Calculated properties

compound & system & theory & remark & result \\
\hline
chlorinated monoclinic HfO2(-111), with 2.3 terminal Cl and 6.9 bridging Cl per nm² & one impact of a neutral 25 eV Ar atom, incident along the normal, on a line that passes 0.48 Å from Cl 1.1 Å above the top and 1.72 Å from Hf 0.6 Å below the top, slab at 0 K & r2SCAN molecular dynamics & one trajectory, not a mean & kinetic energy of the atoms that stay (at the run's end, after 418 fs) 7.60 eV; gain in potential energy (at the run's end, after 418 fs) 7.86 eV; energy carried off by the damping that stands for the surrounding solid (at the run's end, after 418 fs) 8.16 eV \\
indium gallium oxide (amorphous, 1 In per 1 Ga) & O atom (bonded to 3 In and 1 Ga; 2.94 Å from the defect) at interstitial H (charge -1; as a hydroxyl; nearest metals Ga at 2.4 Å, Ga at 2.5 Å, In at 2.7 Å, In at 2.7 Å and Ga at 2.7 Å) & r²SCAN & such values missed their lab check; a learned potential made the glass; metals trap two of the electrons, and in HSE06 such forms are almost never as stable as charge +1; includes a lasting rearrangement of the glass & quadrupole coupling C_Q of ¹⁷O -3.25 MHz; field-gradient asymmetry η 0.24 \\
the second transition state in the aqueous cleavage of the Si-N bond of Si(NH2)2(OH)-NHSiH3 (a cluster model of silicon nitride) by H2SO4 & 3 further explicit waters, etchant at 1 mol/L, its parts already together, associative path; at this point: Si-O forms & ωB97M-V/SMD//B3LYP-D4 & - & Si-N Wiberg bond order (bond to the leaving group) 0.76; intrinsic atomic orbital charge on the central Si 1.80 e; intrinsic atomic orbital charge on the leaving N -1.21 e; Si-O Wiberg bond order (forming bond) 0.04 \\
bis(1-dimethylamino-2-propoxo)nickel adsorbed on hydroxylated α-Al2O3(0001), with 15.3 bridging OH per nm² & intact molecule, surface coverage 0.73 nm^-2 & RPBE-D3//r2SCAN+rVV10 & not checked against measurements & adsorption energy (negative if bound) -1.43 eV \\
SiI₂OH adsorbed on the (110) facet of tetragonal-phase MoSi₂ terminated by molybdenum and silicon & - & rev-vdW-DF2 & this method missed its lab check & formation energy (against H2O(g), SiH4(g), HI(g) and H2(g)) -4.86 eV \\
HNMe2 adsorbed on bare monoclinic ZrO2(-111) & intact molecule, surface coverage 0.75 nm^-2 & r2SCAN+rVV10 & - & net Bader charge on the adsorbate 0.07 e; vacuum level shift on adsorption -0.61 eV \\
single gas-phase pair of neutral Rb and Cs atoms & spin treatment: unrestricted, state: lowest found & scalar-relativistic CCSD(T) & unlike r2SCAN's & net number of unpaired spins (1.3 Å apart) 2; net number of unpaired spins (1.5 Å apart) 0.00 \\
TiN(111) covered by 2/3 ML O + 1/3 ML OH, both on the N sites that continue the bulk lattice & surface Ti atom (bonded to 3 O, and to 2 O of the adsorbate; 0.9 Å above the adsorbate-free surface's top heavy atom; one of 2 alike) beside intact adsorbed RuO4, coverage = 1.08/nm2 & r2SCAN ΔSCF on r2SCAN+rVV10 geometries & its lab check passed, but had no case like this; an idealized termination; partly dissociated, with a bond stretched by over 18%; its calibration, in a metal, may not carry over; a bond of the surface opens & core-level Ti 2p3/2 binding energy (from the Fermi level, calibrated to one measured line) 455.84 eV \\
wurtzite Al0.67Sc0.33N with Y on 16.7% of the cation sites & (0001) film at +2% biaxial strain, one quasi-random Al24Sc16Y8N48 cell & r2SCAN+rVV10 & - & density 3.760 g/cm³; effective polar phonon frequency (perpendicular to c) 536 cm-1; effective polar phonon frequency (along c) 381 cm-1 \\
amorphous In-Ga-Zn oxide (In:Ga:Zn = 1:2:1) & O atom (bonded to 1 In, 1 Ga and 2 Zn; to 1 Ga and 2 Zn without the defect; 3.78 Å from the defect) at an O vacancy holding one H (charge -1; as H on metal; the missing O was bonded to 1 In, 2 Ga and 1 Zn; nearest metals Zn at 1.8 Å, In at 2.2 Å, Ga at 2.4 Å, Ga at 3.1 Å and Zn at 3.4 Å) & LAK on r2SCAN geometries & such values missed their lab check; a learned potential made the glass; it may ionize in a larger cell; metals trap two of the electrons, and in HSE06 such forms are almost never as stable as charge +1 & quadrupole coupling C_Q of ¹⁷O 3.50 MHz \\
gas-phase fragmentation pathway [CrCl]⁻ → [Cl]⁻ + Cr & - & ωB97M-V//ωB97X-D3(BJ) & not checked against measurements; a ground state's spin is unsure & dissociation energy at 0 K 1.38 eV \\
bare Ru(0001) surface & Cl atom (bonded to 3 Ru of the surface) of reacted WOCl4 (split into Cl3OW (on Ru) and Cl (on Ru)), coverage = 0.99/nm2 & PBEsol ΔSCF on r2SCAN+rVV10 geometries & its lab check passed, but had no case like this; other products may be lower & core-level Cl 2p3/2 binding energy (from the Fermi level, calibrated to one measured line) 198.99 eV \\